First-principles data

compound  symmetry  case  method  remark  formation energy [eV/atom]  experimental value
MnAl2O4 spinel  Fd-3m  -  PBE  not the ground state; doubtful: it includes the strain energy of another functional's geometry  -2.59  formation enthalpy -501.4 kcal/mol (spinel, 298 K)
MgSn3O4  Cm  -  rev-vdW-DF2  -  -1.59  -
Sr2YNbO6 (strontium yttrium niobate)  P4/mmm  -  PBEsol  -  -3.04  -
Cd3SSeTe  Cc  -  PBE  doubtful: it includes the strain energy of another functional's geometry  -0.56  -
PbFe2SnO6  P4/mmm  -  PBE  -  -1.09  -
AlB3N2As2  P3m1  -  SevenNet-0 (machine-learned potential)  doubtful: it includes the strain energy of another functional's geometry  0.12  -
SnPbSiO6  P2  -  LDA  -  -1.69  -
YScIn2N4  R-3m  -  LDA  -  -1.13  -
B1 hafnium(IV) carbide  -  -  LDA  doubtful: it includes the strain energy of another functional's geometry  -1.07  formation enthalpy -230.3 kJ/mol, or -1.193 eV/atom (B1, 298 K)
NbMoSSe3  P3m1  -  PET-MAD-S 1.6 (machine-learned potential)  doubtful: it includes the strain energy of another functional's geometry  -0.89  -
BiSbSe2Br2  P2_1/m  -  MACE-MPA-0 (machine-learned potential)  doubtful: it includes the strain energy of another functional's geometry  -0.56  -
Sn3CGe2  I-4m2  -  PBE+D3(BJ)+SOC  doubtful: it includes the strain energy of another functional's geometry  0.45  -
MgCdSn2O6  R3  -  r2SCAN  doubtful: it includes the strain energy of another functional's geometry  -2.04  -
La2ScAlO6  P4/mmm  -  PBEsol  -  -3.39  -
RbCuO  I4/mmm  initial structure: I4/m  PBE  doubtful: it includes the strain energy of another functional's geometry  -0.96  -
LiCaIn2  F-43m  -  PW91  -  -0.30  -